r²SCAN ΔSCF on r²SCAN+rVV10 geometries gives a Cl atom (in ClMoO2; bonded to Mo; accepting 2 H bonds from N) of the adsorbed product of the step N-H* + MoO2Cl2 → N-MoO2Cl* + HCl on TiN(111) slab capped by a complete layer of NH in place of the next N plane (coverage 1.08 per nm²) (remark: not checked against measurements; an idealized termination; the product may have lower forms) a core-level Cl 2p3/2 binding-energy shift (relative to Cl bonded to Mo in gaseous MoO2Cl2, after adding the adsorbate-free surface's work function) of -4.55 eV, an initial-state part of the Cl 2p3/2 shift (relative to Cl bonded to Mo in gaseous MoO2Cl2, after adding the adsorbate-free surface's work function) of -2.48 eV and a final-state (screening) part of the Cl 2p3/2 shift (relative to Cl bonded to Mo in gaseous MoO2Cl2, after adding the adsorbate-free surface's work function) of -2.07 eV.
HSE06 on r²SCAN geometries gives a Zn atom (bonded to 5 O; 2.37 Å from the defect) at interstitial H (charge +1; as a hydroxyl; nearest metals Zn at 2.3 Å, Zn at 2.4 Å, Zn at 2.4 Å, Zn at 2.5 Å and Zn at 2.9 Å) in amorphous In-Zn oxide (In:Zn = 1:5) (remark: such values missed their lab check; a learned potential made the glass; includes a lasting rearrangement of the glass) a quadrupole coupling C_Q of ⁶⁷Zn of 20.2 MHz.
r²SCAN predicts that the point defect Mg(In) in bixbyite In2O3 (charge -1, on the In site with 6 O at 2.18 Å, atom: In with 6 O at 2.14 to 2.23 Å, 3.3 Å from the defect) has a Bader charge of In (ground state) of 1.92 e and a change in the Bader charge of In (from the perfect crystal) of -0.01 e.
r²SCAN+rVV10 predicts that an inhibitor layer of chlorotrimethylsilane (bound by SiMe3Cl → SiC3H9* + Cl*) on bare Cu(111) (1.48 nm² cell, 0.7 molecules per nm²) (remark: this layer may not form) has a work function of 4.59 eV.
a collision-limit estimate on ωB97M-V//PBE0-D3(BJ) predicts that the gas-phase reaction InH2(OiPr) → InH2 + OiPr (remark: not checked against measurements) has a log10 of an upper bound on the high-pressure rate constant in s⁻¹ (200 °C) of -18.4, a log10 of an upper bound on the high-pressure rate constant in s⁻¹ (300 °C) of -12.0 and a log10 of an upper bound on the high-pressure rate constant in s⁻¹ (400 °C) of -7.6.
PBEsol predicts that randomly placed Rh vacancies in RhAl (space group Pm-3m) (2.8 per 100 lattice sites, or 6% of the Rh sites) has a shortest distance from Rh to the nearest Rh of 2.91 Å, a shortest distance from Rh to the nearest Al of 2.51 Å and a shortest distance from Al to the nearest Al of 2.74 Å.
a mean-field microkinetic model on rev-vdW-DF2 (worse than guessing on published processes) predicts that NiSi2 deposition on Si-terminated NiSi2(111) by thermal ALD with alternating exposures to first (η⁵-C5H5)Ni(η³-C3H5) and then SiH2I2 (doses: 10 Pa for 2 s then 100 Pa for 10 s, with 5 s purges) (remark: this model missed its lab check; growth from the precursor alone may be false; the model has no sink for the precursor's carbon, so any that stays limits growth; some by-products' volatility is assumed; no growth of NiSi2, with solid C favoured; that may be false, as this functional puts deposition too far uphill; not yet steady) has a net Ni growth per cycle (100 °C) of 0.00 atoms/nm², a net Si growth per cycle (100 °C) of 0.00 atoms/nm², a net Ni growth per cycle (200 °C) of 0.041 atoms/nm² and a net Si growth per cycle (200 °C) of 0.019 atoms/nm².
LAK on r²SCAN geometries gives a Zn atom (bonded to 5 O; to 4 O without the defect; 3.61 Å from the defect) at an O vacancy (charge +2; the missing O was bonded to 1 In and 3 Zn; nearest metals Zn at 2.0 Å, Zn at 2.3 Å, In at 2.6 Å, Zn at 2.7 Å and Zn at 3.3 Å) in a-In-Zn-O (cation ratio In:Zn = 1:3) (remark: such values missed their lab check; a learned potential made the glass) a quadrupole coupling C_Q of ⁶⁷Zn of -13.4 MHz.
HSE06 on r²SCAN geometries gives a Zn atom (bonded to 4 O; 3.68 Å from the defect) at an O vacancy (charge 0; the missing O was bonded to 2 In and 1 Ga; nearest metals Ga at 1.6 Å, In at 1.7 Å, In at 2.2 Å, Zn at 2.7 Å and Ga at 2.7 Å) in amorphous multicomponent oxide with In, Ga and Zn cations in a mole ratio of 1:3:2 (remark: such values missed their lab check; a learned potential made the glass) a quadrupole coupling C_Q of ⁶⁷Zn of -17.2 MHz.
HSE06-D3(BJ)//r²SCAN+rVV10 predicts that the reaction N-H* + HfCp2Me2 → N-Hf(C5H5)Me2* + CpH (HfCp2Me2 = bis(cyclopentadienyl)dimethylhafnium) on AlN(0001), with NH2 on three in four of the top Al atoms and NH3 on the rest (1.00 nm² cell) (remark: r2SCAN+rVV10 missed its lab check on barriers; crowded by its periodic images; the polar slab has an unscreened field) has an activation barrier (from the adsorbed state) of 2.50 eV and a transition-state energy (relative to the separated reactants) of 1.76 eV.
r²SCAN predicts that an O atom (bonded to 1 In, 1 Ga and 1 Zn; 3.01 Å from the defect) at an O vacancy holding two H (charge 0; as two H on metals; the missing O was bonded to 2 Ga and 2 Zn; nearest metals Ga at 1.8 Å, Zn at 2.1 Å, Ga at 2.7 Å, Zn at 2.7 Å and Zn at 3.6 Å) in reduced-density amorphous InGaZnO4 (ρ = 5.24 g cm⁻³) (remark: not checked against measurements; a learned potential made the glass; includes a lasting rearrangement of the glass; with the core hole its sign may differ) has an initial-state O 1s binding-energy shift (relative to its element's mean in the defect-free film) of 0.05 eV and an initial-state O 1s binding-energy shift (relative to the same atom without the defect) of -0.21 eV.
RPBE//rev-vdW-DF2 predicts that the reaction Rh(acac)(cod)* → Rh(acac)* + cod* on Rh(111) (acac: acetylacetonate, cod: 1,5-cyclooctadiene) (remark: the path may rise further; only an estimate, as no saddle converged; the reactant is unbound in this method, so this means little) has an activation barrier from the adsorbed reactant of 2.03 eV.
harmonic transition-state theory on r²SCAN+rVV10//rev-vdW-DF2 gives CNH2(a) → CNH(a) + H(a) on the Ru(0001) facet (remark: the same calculation in rev-vdW-DF2 missed its lab check on barriers) a log10 of the forward rate constant in s⁻¹ (200 °C) of 2.2, a log10 of the forward rate constant in s⁻¹ (300 °C) of 4.2, a log10 of the forward rate constant in s⁻¹ (400 °C) of 5.6 and a log10 of the backward rate constant in s⁻¹ (300 °C, per site at unit coverages) of 3.7.
a collision-limit estimate on CCSD(T)//PBE0-D3(BJ) gives the gas-phase reaction Ga(vinyl)Cl2 → GaCl2 + vinyl (remark: not checked against measurements) a log10 of an upper bound on the high-pressure rate constant in s⁻¹ (200 °C) of -19.9, a log10 of an upper bound on the high-pressure rate constant in s⁻¹ (300 °C) of -13.1 and a log10 of an upper bound on the high-pressure rate constant in s⁻¹ (400 °C) of -8.4.
HSE06 predicts that substitutional Ta on the Mo site with an adjacent H adatom in freestanding single-layer 2H-MoS2 has a most stable charge with Fermi level in mid gap of 0.00 e and an only stable charge of 0.00 e.
r²SCAN+rVV10 gives initially bare Si(100), with buckled dimers (p(2×2)), after adsorbing 6.8 HBr per nm² (1.18 nm² cell) (remark: a rebuilt layer, which a real surface needn't reach) a mean Bader charge before the modification (lifted surface Si bonded to 2 Br and 1 H of the added atoms) of -0.35 e, a mean Bader charge after the modification (lifted surface Si bonded to 2 Br and 1 H of the added atoms) of 1.99 e, a mean length of the intact back bonds to Si before the modification (lifted surface Si bonded to 2 Br and 1 H of the added atoms) of 2.338 Å and a mean length of the intact back bonds to Si after the modification (lifted surface Si bonded to 2 Br and 1 H of the added atoms) of 2.369 Å.